* Mn1 O1 S3 Sr2 (space group P2, #3): r2SCAN calculated density 3.79 g/cm³, energy relative to competing phases 68 meV/atom, cohesive energy 4.65 eV per atom
* Mn1 Nb6 O4 (space group P4/mmm, #123): r2SCAN calculated density 7.60 g/cm³, cohesive energy 6.40 eV per atom, density of states at the Fermi level 0.432 per eV per atom